DFT results

hybrid DFT (HSE06) gives Ba3Sc4O9 (#166) a calculated widest gap near the Fermi level of 4.963 eV and a calculated gap between filled and empty levels of 4.963 eV.